First-principles data

Within r2SCAN on r2SCAN+rVV10 geometries, the reaction Si-N + NH3 → Si-NH2 + H-N of one molecule with one Si-N bond in amorphous Hf2Si2O5N2 (lowest found in a search over such bonds) (remark: the same calculation in r2SCAN+rVV10 missed its lab check on reaction energies; a learned potential made the glass; the search is unsure in glasses with a metal) is found to have a reaction energy (from the free gas and the empty glass, negative if favourable) of -1.17 eV.

the Σ13 (431)[-111] symmetric tilt grain boundary in diamond-cubic Ge was studied in DFT-HSE06 (remark: from thin grains and few k-points, so it can be tenths of an eV off), where its computed band gap equals 0.84 eV, its highest occupied level relative to the bulk valence band maximum equals -0.06 eV and its lowest empty level relative to the bulk conduction band minimum equals 0.07 eV.

A surface Ir atom (bonded to 9 Ir, and to 2 C of the adsorbate; 0.2 Å above the adsorbate-free surface's top heavy atom) beside intact adsorbed hexafluoroacetylacetone (enol) on bare Ir(111) (coverage 0.98 per nm²) was studied in PBEsol ΔSCF on r2SCAN+rVV10 geometries (remark: its lab check passed, but had no case like this), where its core-level Ir 4f7/2 binding energy (from the Fermi level, calibrated to one measured line) equals 60.72 eV and its core-level Ir 4f7/2 binding-energy shift (relative to the substrate's own line) equals -0.09 eV.

C (carbon) [Fd$\bar{3}$m, No. 227] (in tension along [221], other stresses relaxed) was studied in DFT-r2SCAN, where its true tensile stress (at 13.8% tensile strain) equals 91.0 GPa, its true tensile stress (at 14.4% tensile strain) equals 90.6 GPa and its true tensile stress (at 15% tensile strain) equals 87.0 GPa.

Within optB88-vdW//rev-vdW-DF2, Si$_{2}$H$_{6}$* → SiH$_{3}$SiH$_{2}$* + H* on Si-terminated C54-TiSi$_{2}$(111) with 10.3 Cl/nm² preadsorbed (1.36 nm² cell) (remark: the same calculation in rev-vdW-DF2 missed its lab check on clean surfaces' barriers; the surface itself rearranges; the layer rearranges into a lower form than its reference; an adsorbed state may be short-lived; the layer rearranges into a higher form than its reference, and a lower one may exist; the layer has a lower arrangement that the search missed; the barrier may be too high, as the path starts above the reactants' lowest state; counts from the reactant's rearranged layer; the top may be too high, as its layer is in a higher form than the reactant's; may include a further rebuilding of the surface) is found to have a reverse activation barrier from the separately adsorbed products of 1.93 eV.

N$_{\mathrm{Si}}$ in beta-trisilicon tetranitride [P6$_{3}$/m, No. 176] (in its lowest form at each charge) was studied in DFT-HSE06 (remark: not checked against measurements), where its relaxation volume (charge -1, Fermi level at the valence band top) equals 1.9 Å³, its relaxation volume (charge -1, Fermi level at the conduction band bottom) equals -0.3 Å³, its slope of the formation energy with tensile biaxial strain in the (001) plane (charge -1, Fermi level at the valence band top) equals -40 meV/%, its slope of the formation energy with tensile strain under uniaxial stress along [100] (charge -1, Fermi level at the valence band top, minimum over orientations) equals -77 meV/% and its slope of the formation energy with tensile strain under uniaxial stress along [100] (charge -1, Fermi level at the valence band top, maximum over orientations) equals 50 meV/%.

A free-standing 0.84 nm diameter [111] nanowire of CoAl [Pm-3m] (24 atoms per repeat, as Al12Co12, 300 K, current along the wire, by projection on atomic spheres) was studied in DFT-PBEsol, where its share of the ballistic conductance (on the undercoordinated atoms) equals 87.0 %.

Within r2SCAN+rVV10 on r2SCAN geometries, a-SiOₓ, x = 1.5, with a single Ca interstitial (charge +1, mean over cells) (remark: not checked against measurements; the glass is a bond-switching model; charge or spin leaves the guest in some cells) is found to have a barrier to migrate 10 Å from its lowest site of 0.83 eV.

Within r2SCAN+rVV10, an unsupported 4-cation-layer Hf$_{0.5}$Zr$_{0.5}$O$_{2}$ (001) slab cleaved from the centrosymmetric orthorhombic Pbcn phase (indexed on a 5.0 × 5.7 × 5.2 Å cell, Hf and Zr in alternate planes, bare) (remark: not checked against measurements; the k-mesh can miss a band edge) is found to have an ionisation energy (mean of both faces) of 6.90 eV, an electron affinity (mean of both faces) of 2.86 eV and a computed band gap (counting any surface states) of 4.04 eV.

Within CCSD(T)//ωB97X-D3(BJ), gas-phase BCl$_{3}$⁺ production via e⁻ + BCl$_{3}$(AsH$_{3}$) → BCl$_{3}$⁺ + AsH$_{3}$ + 2e⁻ (remark: not checked against measurements) is found to have a thermochemical threshold energy at 0 K of 11.47 eV.

Within r2SCAN+rVV10, a C atom (bonded to 3 H and C; one of 2 alike) of intact adsorbed acetone on amorphous HfO$_{2}$ surface at a coverage of 6.7 OH per nm² (coverage 0.84 per nm²) (remark: one small patch, and a learned potential made the glass; a bond of the surface opens) is found to have a bond length C-H of 1.09 Å, a bond length C-C of 1.51 Å and a height above the adsorbate-free surface's top heavy atom of -0.4 Å.

The reaction MoCl5 → MoCl4* + Cl* at a full inhibitor layer of trimethylamine (bound by NMe3 → C3H8N* + ½ H2; 3.3 per nm²), less one molecule per cell, on clean Mo(110) surface (1.54 nm² cell, gas at 10 Pa) was studied in transition-state theory on optB88-vdW//r2SCAN+rVV10 (remark: not checked against measurements; from a constrained structure, not a true saddle; other bonds change too; with estimated vibrations), where its log10 of the net rate per site in s⁻¹, ignoring competing reactions (250 °C) equals 4.1, its log10 of the net rate per site in s⁻¹, ignoring competing reactions (400 °C) equals 4.1 and its log10 of the net rate per site in s⁻¹, ignoring competing reactions (550 °C) equals 4.0.

Within LAK on r2SCAN geometries, an O atom (bonded to 2 In, 1 Ga and 1 Zn at 1.93 to 2.20 Å) in In-Ga-Zn oxide (amorphous, 5:1:6 metal atomic ratio) (defect-free, quenched sample 1) (remark: such values missed their lab check; a learned potential made the glass) is found to have a quadrupole coupling C_Q of ¹⁷O of 1.70 MHz.

The reaction MoF6 → MoF5* + F* on OH-terminated wz-CoO(0001), 5.7 bridge-bonded OH per nm², a model for cobalt's native oxide (1.40 nm² cell) was studied in optB88-vdW//r2SCAN+rVV10 (remark: not checked against measurements; a structure isn't fully relaxed; other bonds change too; this method nearly closes the oxide's gap), where its reaction energy (from the separated reactants to the adsorbed products, with the surface annealed) equals -2.84 eV.

the SiH$_{3}$⁺ + Sb + 2e⁻ fragmentation channel of gas-phase Sb(SiH$_{3}$) under electron ionization was studied in CCSD(T)//ωB97X-D3(BJ) (remark: not checked against measurements), where its thermochemical threshold energy at 0 K equals 10.16 eV.

an isolated neutral P–Cr atom pair (lowest electronic state found, classical scattering by the repulsive part of the potential, by centre-of-mass energy) was studied in scalar-relativistic MP2 (remark: not checked against measurements; less sure, as one determinant describes the pair poorly), where its momentum-transfer cross section (at 100 eV) equals 3.02 Å², its momentum-transfer cross section (at 300 eV) equals 1.82 Å², its momentum-transfer cross section (at 1000 eV) equals 0.865 Å² and its momentum-transfer cross section (at 3000 eV) equals 0.388 Å².

Within HSE06 on r2SCAN geometries, an O atom (bonded to 2 In and 1 Ga; 2.42 Å from the defect) at an O vacancy (charge +2; the missing O was bonded to 2 In and 2 Zn; nearest metals Zn at 1.9 Å, Zn at 2.3 Å, In at 2.3 Å, In at 3.0 Å and Zn at 3.3 Å) in low-density amorphous InGaZnO$_{4}$ (4.75 g/cm³) (remark: such values missed their lab check; a learned potential made the glass; the structure isn't a minimum in HSE06; includes a lasting rearrangement of the glass) is found to have a quadrupole coupling C_Q of ¹⁷O of 5.34 MHz.

wurtzite AlN with Zn on 6.25% of the cation sites and Mo on 2.08% of the cation sites (stress-free, one quasi-random Al44Zn3MoN48 cell) was studied in r2SCAN+rVV10, where its density equals 3.533 g/cm³, its effective polar phonon frequency (perpendicular to c) equals 651 cm-1 and its effective polar phonon frequency (along c) equals 580 cm-1.

Within ωB97X-D3(BJ), the protonolysis reaction Pt(CH$_{3}$)$_{2}$(CO)$_{2}$(g) + HCl(g) → Pt(CH$_{3}$)Cl(CO)$_{2}$(g) + CH$_{4}$(g) is found to have a reaction entropy at 298 K and 1 bar of -7.2 J/(mol K) and a zero-point contribution to the reaction enthalpy of 7.6 kJ/mol.

an MFM capacitor at V = 0 (film: Pca21 Hf$_{0.5}$Zr$_{0.5}$O$_{2}$ (111), both electrodes: Ru (0001)) (6 cation planes thick, ordered alloy, hcp Ru strained to fit the film, abrupt single-domain model, polarization counted from cubic fluorite, with 1/2 O added and 1/2 H added for each outermost cation at its top interface, polarized away from the top interface, at the interface that the polarization points away from) was studied in r2SCAN+rVV10 (remark: not checked against measurements), where its areal density of contacts from the film's H to the electrode's Ru equals 6.6 per nm², its shortest length of contacts from the film's H to the electrode's Ru equals 1.72 Å, its mean length of contacts from the film's H to the electrode's Ru equals 1.91 Å, its areal density of contacts from the film's O to the electrode's Ru equals 17.7 per nm², its shortest length of contacts from the film's O to the electrode's Ru equals 1.99 Å and its mean length of contacts from the film's O to the electrode's Ru equals 2.13 Å.

an unsupported ($\bar{1}$11) nanosheet comprising 6 cationic layers of m-HfO$_{2}$ (P21/c) (bare, doped with 1 Be for Hf and 1 O vacancy per 44 Å² cell, dopants in the outermost cation layer) was studied in LDA on r2SCAN+rVV10 geometries (remark: the same calculation in r2SCAN+rVV10 missed its lab check), where its segregation energy from the film's middle (negative if favorable) equals -2.131 eV per Be.

dissociative electron attachment to gas-phase AlClBr yielding Cl⁻ and AlBr was studied in CCSD(T)//ωB97X-D3(BJ) (remark: not checked against measurements), where its thermochemical threshold energy at 0 K equals -0.55 eV.

the second transition state for Si–N bond breaking in aqueous silicon nitride etching by H2O with the aid of HF (cluster model Si(NH$_{2}$)$_{2}$F-NHSiH$_{3}$) (3 further explicit waters, etchant at 1 mol/L, associative path; at this point: 3 H transfers) was studied in B3LYP-D4/C-PCM, where its Si-N distance (bond to the leaving group) equals 1.727 Å and its magnitude of the imaginary frequency equals 376 cm-1.

O-vacancy defect near the interface between Al$_{2}$O$_{3}$ and Ge(001) (1.4 Å into the amorphous Al2O3 from interface 1, the upper (001) face of Ge against Al2O3, at a site bonded to 1 Al + 1 Ge, Fermi level at the VBM of Ge, against O2 molecules) was studied in DFT-r2SCAN (remark: one site in one model; includes a wider rearrangement of the stack; not checked against measurements), where its formation energy (charge 0) equals 2.55 eV.

Within r2SCAN with semicore states, a Ga atom (bonded to 6 O at 1.93 to 2.06 Å) in amorphous indium-gallium oxide (1:5 In:Ga) (defect-free, quenched sample 2) (remark: such values missed their lab check; a learned potential made the glass) is found to have a quadrupole coupling C_Q of ⁷¹Ga of -4.7 MHz.

Within DFT-r2SCAN, Y,Mo-codoped polar orthorhombic ZrO$_{2}$ (Pca2₁) with 12.5% Y and 6.25% Mo on the cation sites (stress-free, one quasi-random Zr26Y4Mo2O64 cell) (remark: not checked against measurements) is found to have a lattice constant a of 5.329 Å, a lattice constant b of 5.106 Å and a lattice constant c of 5.126 Å.

The reaction O-SiMe3* + H2O → O-H* + SiMe3(OH) (inhibitor's displacement; following O-H* + SiMe3(NMe2) → O-SiMe3* + HNMe2; the grafted Si is bonded to one O of the surface) on hydroxyl-terminated α-Al$_{2}$O$_{3}$(0001), 15.3 bridging OH per nm² (1.37 nm² cell) was studied in RPBE//r2SCAN+rVV10 (remark: not checked against measurements; other bonds change too; the saddle covers only part of the step), where its activation barrier (from the adsorbed state) equals 1.87 eV, its transition-state energy (relative to the separated reactants) equals 1.69 eV and its reverse barrier (from the adsorbed products) equals 2.56 eV.

Nb$_{\mathrm{i}}$ in diamond cubic elemental silicon (charge +1, spin 1, about C3v symmetry, nucleus: Si with 4 Si at 2.35 to 2.36 Å, 4.52 Å from the atom with the most spin, mean of 3 alike) was studied in r2SCAN on HSE06 geometries (remark: sensitive to the k-mesh), where its net spin on the atom (in its Voronoi cell) equals 0.003 electrons.

the reaction TiCp(NH)Cl* → TiCp(NH)* + Cl* on N/Ti-terminated TiN(100) was studied in harmonic transition-state theory on r2SCAN+rVV10//rev-vdW-DF2 (remark: the same calculation in rev-vdW-DF2 missed its lab check on barriers), where its log10 of the forward rate constant in s⁻¹ (200 °C) equals 2.7, its log10 of the forward rate constant in s⁻¹ (300 °C) equals 4.5, its log10 of the forward rate constant in s⁻¹ (400 °C) equals 5.8 and its log10 of the backward rate constant in s⁻¹ (300 °C, per site at unit coverages) equals 9.8.

Within r2SCAN+rVV10, polar Pca2₁ ZrO$_{2}$ containing Mg on 3.12% of cation sites together with compensating O-site vacancies on 1.56% of O sites ((111) film at +1% biaxial strain, one quasi-random Zr31MgO63 cell) is found to have an effective coordination number of Mg of 5.4, a mean bond length of Mg of 2.113 Å, an effective coordination number of Zr of 6.6, a mean bond length of Zr of 2.148 Å, an effective coordination number of O of 3.4 and a mean bond length of O of 2.147 Å.

Within HSE06 on r2SCAN geometries, a Zn atom (bonded to 4 O at 1.89 to 2.04 Å) (the higher in coupling of 2 such) in amorphous indium-zinc oxide (1:1 In:Zn) (defect-free, quenched sample 1) (remark: such values missed their lab check; a learned potential made the glass) is found to have a quadrupole coupling C_Q of ⁶⁷Zn of -23.9 MHz.

SiO$_{2}$ (silicon(IV) oxide) [P3$_{1}$21, No. 152] (α-quartz structure, in uniaxial strain normal to (0001), lateral lattice held) was studied in DFT-PBEsol, where its true tensile stress (at 1.2% tensile strain) equals 1.10 GPa, its true tensile stress (at 3% tensile strain) equals 2.61 GPa, its true tensile stress (at 6% tensile strain) equals 5.19 GPa, its true tensile stress (at 7.5% tensile strain) equals 6.40 GPa, its true tensile stress (at 9% tensile strain) equals 7.77 GPa and its true tensile stress (at 10.5% tensile strain) equals 10.6 GPa.